{"compound": "barium gallium arsenide (BaGa2As2)", "space_group": "P2/m, no. 10", "system": "temperature: 600", "method": "scattering in proportion to the density of states in r2SCAN with spin-orbit coupling", "S (undoped, T = 600 K, τ⁻¹ ∝ DOS) [μV/K]": -16}
{"compound": "tetradymite (Bi2STe2)", "system": "temperature: 600, bands: hse06", "method": "Boltzmann transport with scattering in proportion to the density of states (r2SCAN's bands fitted to HSE06's, with spin-orbit coupling)", "S (undoped, T = 600 K, τ⁻¹ ∝ DOS) [μV/K]": -140}
{"compound": "Bi2SnTe4", "space_group": "R-3m", "system": "temperature: 600, bands: hse06", "method": "Boltzmann transport with scattering in proportion to the density of states (r2SCAN's bands fitted to HSE06's, with spin-orbit coupling)", "S (undoped, T = 600 K, τ⁻¹ ∝ DOS) [μV/K]": -9}
{"compound": "RhSbTe", "space_group": "P213, no. 198", "system": "temperature: 600, bands: hse06", "method": "Boltzmann transport with scattering in proportion to the density of states (r2SCAN's bands fitted to HSE06's, with spin-orbit coupling)", "S (undoped, T = 600 K, τ⁻¹ ∝ DOS) [μV/K]": 457}